r²SCAN run on Li5GeP3 [Imm2, #44] finished: calculated density = 2.25 g cm⁻³, energy above the convex hull of competing phases = 16 meV/atom, cohesive energy = 3.09 eV per atom; vs experimental value: Li5GeP3 (CaF2 type, Fm-3m): density = 2.18 g/cm³ (X-ray)
r²SCAN run on CuTa3O8 [C2/c] finished: calculated density = 7.47 g cm⁻³, cohesive energy = 6.95 eV per atom
r2SCAN+rVV10 run on Li-Bi compound LiBi3 [P4/mmm, #123] finished: calculated density = 9.20 g cm⁻³, energy above the convex hull of competing phases = 44 meV/atom, cohesive energy = 2.48 eV per atom, electronic density of states at the Fermi level N(E_F) = 0.43 per eV per atom
r2SCAN+rVV10 run on HfTe3 (hafnium tritelluride) [P21/m, #11] finished: calculated density = 8.00 g cm⁻³, energy above the convex hull of competing phases = 13 meV/atom, cohesive energy = 4.28 eV per atom, electronic density of states at the Fermi level N(E_F) = 0.30 per eV per atom
r²SCAN run on niobium vanadium technetium oxide Nb17V6Tc8O16 [P4mm, #99] finished: calculated density = 8.00 g cm⁻³, energy above the convex hull of competing phases = 67 meV/atom, cohesive energy = 6.56 eV per atom, electronic density of states at the Fermi level N(E_F) = 0.39 per eV per atom
r²SCAN run on CrTiO2N [Cc, #9] finished: calculated density = 4.84 g cm⁻³, energy above the convex hull of competing phases = 64 meV/atom, cohesive energy = 6.01 eV per atom
r2SCAN+U run on Mn2Mo3O8 [P63mc] finished: calculated density = 5.82 g cm⁻³, energy above the convex hull of competing phases = 72 meV/atom; vs experimental value: density = 5.75 g/cm³ (pycnometry)
r²SCAN run on neodymium yttrium oxide NdYO3 [Pnma, #62] finished: calculated density = 6.28 g cm⁻³
r²SCAN run on β-beryllia finished: calculated density = 2.92 g cm⁻³, energy above the convex hull of competing phases = 15 meV/atom, cohesive energy = 6.28 eV per atom; vs experimental value: density = 2.69 g/cm³ (rutile, high-temperature form, above about 2050 C); BeO (P63mc): cohesive energy = 281 kcal/mol (experimental atomization energy per formula unit)
r2SCAN+D4 run on GaVO4 [C2221] finished: calculated density = 3.13 g cm⁻³, energy above the convex hull of competing phases = 63 meV/atom
r2SCAN+rVV10 run on NaBC [P63/mmc, #194] finished: calculated density = 2.70 g cm⁻³, energy above the convex hull of competing phases = 12 meV/atom, cohesive energy = 5.17 eV per atom
r2SCAN+rVV10 run on cesium hafnium selenide Cs4HfSe4 [P-43n, #218] finished: calculated density = 4.50 g cm⁻³, energy above the convex hull of competing phases = -34 meV/atom, cohesive energy = 3.85 eV per atom
r²SCAN run on copper iridium oxide Cu2IrO5 [C2/c, #15] finished: calculated density = 8.02 g cm⁻³, energy above the convex hull of competing phases = 70 meV/atom, cohesive energy = 4.33 eV per atom, electronic density of states at the Fermi level N(E_F) = 0.41 per eV per atom
PBEsol run on HfBeGe [P-6m2] finished: calculated density = 10.00 g cm⁻³, energy above the convex hull of competing phases = -73 meV/atom, electronic density of states at the Fermi level N(E_F) = 0.09 per eV per atom
r2SCAN+rVV10 run on hafnium zirconium sulfide HfZrS6 [Pm, #6] finished: calculated density = 4.64 g cm⁻³, energy above the convex hull of competing phases = 0 meV/atom, cohesive energy = 5.31 eV per atom
r²SCAN run on CdZnGe2As4 [I-4] finished: calculated density = 5.41 g cm⁻³, energy above the convex hull of competing phases = 10 meV/atom, cohesive energy = 2.90 eV per atom
r²SCAN run on Li2Mo6N9H [P3m1] finished: calculated density = 6.93 g cm⁻³, cohesive energy = 5.23 eV per atom, electronic density of states at the Fermi level N(E_F) = 0.22 per eV per atom
r²SCAN run on thorium tin oxide Th3SnO8 [P2/c, #13] finished: calculated density = 9.21 g cm⁻³, energy above the convex hull of competing phases = 49 meV/atom, cohesive energy = 7.21 eV per atom
r2SCAN+rVV10 run on SbTe [Fm-3m] finished: calculated density = 6.73 g cm⁻³, energy above the convex hull of competing phases = 139 meV/atom, cohesive energy = 2.62 eV per atom, electronic density of states at the Fermi level N(E_F) = 0.59 per eV per atom
rev-vdW-DF2 run on potassium strontium lanthanum telluride KSrLa3Te10 [I4mm, #107] finished: calculated density = 6.09 g cm⁻³, energy above the convex hull of competing phases = 11 meV/atom, electronic density of states at the Fermi level N(E_F) = 0.32 per eV per atom
r²SCAN run on samarium nickel boride SmNiB4 [Pbam, #55] finished: calculated density = 6.97 g cm⁻³, energy above the convex hull of competing phases = 114 meV/atom, electronic density of states at the Fermi level N(E_F) = 0.28 per eV per atom
r²SCAN run on titanium ruthenium aluminum silicide TiRuAl2Si2 [F222, #22] finished: calculated density = 5.09 g cm⁻³, cohesive energy = 5.07 eV per atom, electronic density of states at the Fermi level N(E_F) = 0.545 per eV per atom
r²SCAN run on calcium lanthanum oxide Ca3LaO4 [R-3m, #166] finished: calculated density = 4.59 g cm⁻³, energy above the convex hull of competing phases = 46 meV/atom, electronic density of states at the Fermi level N(E_F) = 0.15 per eV per atom
r2SCAN+rVV10 run on Ca2Bi2Te5 [P-3m1] finished: calculated density = 6.19 g cm⁻³, energy above the convex hull of competing phases = 18 meV/atom, cohesive energy = 3.44 eV per atom